Simulation summary

Within MACE-MPA-0 (machine-learned potential), a Sn-for-Ge substitution (SnGe) (site 1 of 2) in C1 Ge3 Si4 (space group P-4m2, #115) (1 of 12 replaced) is found to have a substitution energy E_sub of 0.5 eV. Within DFT-LDA, a neutral Cu-on-Te antisite defect (CuTe) (next to 2 Co and 2 Cu) in Co3 Cu3 Te8 (space group R-3m, #166) (28-atom simulation cell, with respect to the elemental phases) (remark: doubtful: it includes the strain energy of another functional's geometry) is found to have a formation enthalpy of 2.3 eV. Co6 Ti5 Zn1 (space group Immm, #71) was studied in PET-OMat-S (machine-learned potential), where its softest optical mode frequency at q = 0 (negative if unstable) equals 114.6 cm⁻¹. Within HISS, a neutral Ag-on-Sn antisite defect (AgSn) (site 2 of 2) in Ag1 Sb3 Sn2 (space group Cc, #9) (36 atoms per supercell) is found to have a DOS within ~0.4 eV of EF of 0.221 states/eV per atom.